cubic perovskite lead metagermanate, +2% [001] uniaxial strain, lateral dimensions fixed; SCAN; energy relative to the unstrained cell 4.002 meV/atom; uniaxial stress, positive in tension 5.896 GPa